DFT results

formula, method, magnetic moment [μB per atom]
h-ditungsten trinitride, r2SCAN, 0.0